DFT results

According to PBEsol, trigonal C2 Ga1 In1 O2 Y2 [P3m1] has an orientationally averaged effective hole mass (harmonic average) of 0.559 m_e, a VRH shear modulus G of 79.27 GPa, a modulus of elasticity (Hill average) of 201.1 GPa, a second-order elastic constant C11 of 273.9 GPa and a second-order elastic constant C12 of 78.24 GPa.
At the v2-sregTM level, tetragonal Ga1 N4 P1 Zn2 [I-4] shows an orientationally averaged effective hole mass (harmonic average) of 1.021 m_e.
According to LDA, KCa2BiO5 [Immm] (remark: doubtful) has an orientationally averaged effective hole mass (harmonic average) of 2.026 m_e.
According to LDA, monoclinic C5H5ClIAs [P21/m] has an orientationally averaged effective hole mass (harmonic average) of 2.703 m_e.
At the LDA level, Cu2CaGeS2Se2 [C2] shows an orientationally averaged effective hole mass (harmonic average) of 0.797 m_e.
According to r2SCAN, hexagonal F1 H1 O1 Sr1 [P63mc] (remark: doubtful: two programs disagree under PBEsol) has an orientationally averaged effective hole mass (harmonic average) of 5.672 m_e.
According to PBEsol, cubic Rb3 Se4 Ta1 [I-43m] has an orientationally averaged effective hole mass (harmonic average) of 1.166 m_e.
According to r2SCAN+rVV10, tetragonal Ga2 In1 Lu2 N5 [I4mm] has an orientationally averaged effective hole mass (harmonic average) of 0.354 m_e.
According to PBEsol, K2AuCuTe2 [C2/m] has an orientationally averaged effective hole mass (harmonic average) of 0.308 m_e.
At the mTASK level, B2 BaO shows an orientationally averaged effective hole mass (harmonic average) of 1.001 m_e.
According to GLLB-SC, calcium ferrite-type CaAl2O4 has an orientationally averaged effective hole mass (harmonic average) of 1.528 m_e.
At the vdW-DF-cx level, orthorhombic C13H16Ru [P212121] (at 8 GPa) (remark: doubtful) shows an orientationally averaged effective hole mass (harmonic average) of 7.090 m_e.
At the r2SCAN+D3(BJ) level, monoclinic ordered AlSe0.25S0.75 [Cm] shows an orientationally averaged effective hole mass (harmonic average) of 0.573 m_e.
According to rVV10, orthorhombic C2 N2 S2 Se1 [Pnma] (+1.2% (001) biaxial strain) has an orientationally averaged effective hole mass (harmonic average) of 2.366 m_e, an E(ε) − E(0) of 0.343 meV/atom and an average in-plane stress (tensile positive) of 0.251 GPa.
At the HISS level, triclinic C6H8N10O10 [P-1] (remark: doubtful) shows an orientationally averaged effective hole mass (harmonic average) of 2.582 m_e.
At the PBEsol level, B7N2P2As3 [Cm] shows an orientationally averaged effective hole mass (harmonic average) of 0.300 m_e.
According to LDA, LaBr3 [R-3] has an orientationally averaged effective hole mass (harmonic average) of 0.975 m_e, a VRH shear modulus G of 2.30 GPa, a modulus of elasticity (Hill average) of 6.35 GPa, a second-order elastic constant C11 of 14.90 GPa and a second-order elastic constant C12 of 13.37 GPa.
At the r2SCAN+rVV10 level, orthorhombic C1 O3 Pb1 [Pmmn] (remark: doubtful) shows an orientationally averaged effective hole mass (harmonic average) of 2.680 m_e.
At the r2SCAN level, C3H6N6O5 [P21/c] (remark: doubtful) shows an orientationally averaged effective hole mass (harmonic average) of 7.250 m_e.
According to r2SCAN+rVV10, orthorhombic Ge2 O3 [Pnma] has an orientationally averaged effective hole mass (harmonic average) of 1.317 m_e.
At the r2SCAN level, orthorhombic Cs2 S2 Se1 [Cmc21] (-3% [001] uniaxial strain, lateral dimensions fixed) shows an orientationally averaged effective hole mass (harmonic average) of 3.033 m_e, an E(ε) − E(0) of 2.534 meV/atom and a σ (uniaxial, tension positive) of -0.696 GPa.
According to PBEsol, KAgC2N2 [R-3m] (-2% uniaxial strain along [1-100]) (remark: doubtful) has an orientationally averaged effective hole mass (harmonic average) of 2.593 m_e.
At the LDA level, monoclinic Cd1 Pb2 S2 Se1 [C2] (remark: doubtful: the gap is so narrow that the bands may be inverted) shows an orientationally averaged effective hole mass (harmonic average) of 0.234 m_e.
At the r2SCAN level, tetragonal Al2 Ba2 O5 [P4/mmm] (at 5 GPa) (remark: doubtful) shows an orientationally averaged effective hole mass (harmonic average) of 1.021 m_e.
At the LDA level, orthorhombic B6 N1 P5 [Pmm2] (+1.5% (001) biaxial strain) shows an orientationally averaged effective hole mass (harmonic average) of 0.302 m_e.
At the PBEsol level, orthorhombic Ba1 O6 Sr1 Zr2 [Amm2] (-1% (100) biaxial strain) (remark: doubtful: the result may have an error that comes from the set-up or the analysis) shows an orientationally averaged effective hole mass (harmonic average) of 1.367 m_e.
At the PBEsol level, trigonal Ga1 N2 Y1 [P-3m1] (remark: doubtful: the gap is so narrow that the bands may be inverted) shows an orientationally averaged effective hole mass (harmonic average) of 0.420 m_e.
At the PBEsol level, rhombohedral Ag1 F7 In2 [R-3m] (remark: doubtful) shows an orientationally averaged effective hole mass (harmonic average) of 5.040 m_e.
At the rVV10 level, triclinic F7 Pb1 Sb1 [P-1] (at 2 GPa) (remark: doubtful) shows an orientationally averaged effective hole mass (harmonic average) of 3.051 m_e.
According to r2SCAN+D3(BJ), monoclinic Bi2 S9 Sb2 Sc2 [Cm] has an orientationally averaged effective hole mass (harmonic average) of 0.523 m_e.
At the PBEsol level, trigonal Be1 Cd2 Mg3 Se6 [P3m1] shows an orientationally averaged effective hole mass (harmonic average) of 0.387 m_e, a VRH shear modulus G of 14.73 GPa, a modulus of elasticity (Hill average) of 40.37 GPa, a second-order elastic constant C11 of 68.47 GPa and a second-order elastic constant C12 of 42.42 GPa.
According to PBEsol, orthorhombic Ba1 Ca1 P2 Zn1 [Cmc21] has an orientationally averaged effective hole mass (harmonic average) of 0.560 m_e.